fcc Ir [Fm-3m], -0.75% uniaxial strain along [111]
functional: DFT-r2SCAN
bulk resistivity at room temperature: 4.6 micro-ohm cm
measured: unstrained Ir (Fm-3m): resistivity 5.3 μΩ cm (293 K)

Ru2Ga3 [I4/mmm]
functional: DFT-r2SCAN
volumetric mass density: 9.912 g/cc
nearest-neighbor distance averaged over all atoms: 2.576 Å
lattice parameter a: 3.112 Å
c lattice constant: 14.23 Å
mean bond length between the Ga site and its 14 nearest neighbours: 2.793 Å

Al4 Fe1 Hf3 [P4/mmm, no. 123]
functional: DFT-HSE06
remark: without LO-TO splitting
highest-frequency Γ mode without LO–TO splitting: 426 cm-1

TiNbSe4 [P2/m], +2% biaxial strain in the (001) plane
functional: HSE06+D3(BJ)
calculated bandgap: 0.00 eV

Ag1 Co1 V4 [P4/mmm, no. 123], using the Ti<sub>4</sub>CoAg cell parameters
functional: r2SCAN+rVV10
mean density of states in a window of roughly ±0.2 eV centred on E<sub>F</sub>: 0.992 states/eV per atom
spin polarization near the Fermi level: 51.76 %
maximum local spin moment: 1.658 μB

Al1 Cu1 Ni1 Ti1 [F-43m, no. 216]
functional: DFT-r2SCAN
V/N: 12.9 Å³ per atom

Ga3 Ni2 Pt1 [P4/mmm, no. 123]
functional: BEEF-vdW
V/N: 13.6 Å³ per atom

Al2Ru [P4/mmm]
functional: DFT (LDA)
mean density of states in a window of roughly ±0.2 eV centred on E<sub>F</sub>: 0.186 states/eV per atom